compound, space group, system, theory, remark, result
Cs2NbF6, No. 164, "neutral Cs self-interstitial, supercell size: 27 atoms", LAK, doubtful, electronic DOS in a window of about ±0.4 eV centered on the Fermi energy 0.513 states/eV per atom
Ta2CN, No. 44, "(100) surface, thickness t = 7.4 Å", PBEsol, -, calculated band gap Eg 0.0 eV